Simulation summary

Na3In2GaO6 (P-31m) (-2% uniaxial strain along [0001]) was studied in DFT (PBEsol) (remark: without LO-TO splitting), where its highest-frequency Γ mode without LO–TO splitting equals 514 1/cm.